| crystal | case | theory | remark | 0 K thermochemical limit for the reaction [eV] |
|---|---|---|---|---|
| fragmentation of a free ZnI molecule into atomic zinc and the I⁻ anion upon electron capture | - | ωB97M-V//ωB97X-D3(BJ) | not checked against measurements | -1.94 |
| gas-phase dissociative electron attachment e⁻ + MoO(OEt) → MoO + OEt⁻ | - | PBE0-D3(BJ)//ωB97X-D3(BJ) | not checked against measurements | 2.86 |
| the gas-phase dissociative ionization e⁻ + InH3(NMe3) → InH2(NMe3) + H⁺ + 2 e⁻ | - | r2SCAN-D4//ωB97X-D3(BJ) | not checked against measurements | 16.67 |
| the gas-phase dissociative ionization e⁻ + FeBr2(CO)2 → FeBr(CO)2⁺ + Br + 2 e⁻ | - | r2SCAN-D4//ωB97X-D3(BJ) | not checked against measurements | 10.77 |
| O⁻ + WOBr2⁺ ion-pair channel of gas-phase WO2Br2 under electron impact | - | ωB97M-V//ωB97X-D3(BJ) | not checked against measurements | 13.96 |
| the gas-phase dissociative ionization e⁻ + GaMe2I → GaMeI + CH3⁺ + 2 e⁻ | - | B2GP-PLYP-D3(BJ)//ωB97X-D3(BJ) | not checked against measurements | 12.85 |
| gas-phase dissociative electron attachment e⁻ + SiH2(iBu) → SiH(iBu) + H⁻ | - | CCSD(T)//ωB97X-D3(BJ) | not checked against measurements | 2.13 |
| gas-phase electron-impact dissociative ionization TeOBr2 + e⁻ → Br⁺ + TeOBr + 2e⁻ | - | ωB97M-V//ωB97X-D3(BJ) | not checked against measurements | 13.65 |
| gas-phase dissociative ionization e⁻ + SnCp(OH) → SnCp + OH⁺ + 2 e⁻ | - | CCSD(T)//ωB97X-D3(BJ) | not checked against measurements | 17.01 |
| the gas-phase ion-pair formation e⁻ + Al(EtCp)Me → AlMe⁺ + EtCp⁻ + e⁻ | - | PBE0-D3(BJ)//ωB97X-D3(BJ) | not checked against measurements | 8.11 |
| gas-phase dissociative electron attachment e⁻ + MoCp(CO)2(NO) → Mo(CO)2(NO) + Cp⁻ | - | ωB97M-V//ωB97X-D3(BJ) | not checked against measurements; the double hybrid and the other functionals disagree | 3.34 |
| gas-phase dissociative ionization e⁻ + PCl2(OEt) → PCl2 + OEt⁺ (rearranged) + 2 e⁻ | - | r2SCAN-D4//ωB97X-D3(BJ) | not checked against measurements | 9.89 |
| gas-phase dissociative electron attachment e⁻ + Sn(iPr)(NMe2)3 → Sn(NMe2)3 + iPr⁻ | - | B2GP-PLYP-D3(BJ)//ωB97X-D3(BJ) | not checked against measurements | 2.67 |
| ion-pair production of Cl⁻ and the loosely bound complex [InCl(NC4H8)]⁺ from InCl2(NC4H8) by electron impact in the gas phase | ligand: pyrrolidino | r2SCAN-D4//ωB97X-D3(BJ) | not checked against measurements | 5.08 |
| Br-atom loss on electron ionization of gaseous IrOBr4 (products: IrOBr3⁺ + Br + 2 e⁻) | - | B2GP-PLYP-D3(BJ)//ωB97X-D3(BJ) | not checked against measurements; spin-contaminated | 10.43 |
| gas-phase dissociative ionization e⁻ + WOCl4(NHMe2) → WOCl4 + HNMe2⁺ + 2 e⁻ | - | r2SCAN-D4//ωB97X-D3(BJ) | not checked against measurements | 8.93 |
| gas-phase dissociative electron capture by [CuCl]2 to give CuCl and the CuCl⁻ anion | - | PBE0-D3(BJ)//ωB97X-D3(BJ) | not checked against measurements | 0.80 |
| the gas-phase dissociative ionization e⁻ + GeHBr2 → GeHBr⁺ + Br + 2 e⁻ | - | r2SCAN-D4//ωB97X-D3(BJ) | not checked against measurements | 11.34 |
| gas-phase dissociative electron attachment e⁻ + InBr3(thf) → InBr2(thf)⁻ + Br | thf: tetrahydrofuran | r2SCAN-D4//ωB97X-D3(BJ) | not checked against measurements | 0.66 |
| the gas-phase dissociative ionization e⁻ + BCl2(NHtBu) → BCl2 + NHtBu⁺ (rearranged) + 2 e⁻ | - | PBE0-D3(BJ)//ωB97X-D3(BJ) | not checked against measurements | 10.35 |
| gas-phase DEA reaction IrO2Cl + e⁻ → IrOCl + O⁻ | - | r2SCAN-D4//ωB97X-D3(BJ) | not checked against measurements | 3.74 |
| gas-phase ion-pair formation e⁻ + GaMe(nBu) → GaMe⁺ + nBu⁻ + e⁻ | - | PBE0-D3(BJ)//ωB97X-D3(BJ) | not checked against measurements | 9.15 |
| gas-phase dissociative ionization e⁻ + TiH(NHMe)3 → TiH(NHMe)2⁺ + NHMe + 2 e⁻ | - | B2GP-PLYP-D3(BJ)//ωB97X-D3(BJ) | not checked against measurements | 10.13 |
| gas-phase dissociative ionization e⁻ + SnCpMe3 → SnCpMe2 + CH3⁺ + 2 e⁻ | - | B2GP-PLYP-D3(BJ)//ωB97X-D3(BJ) | not checked against measurements | 12.63 |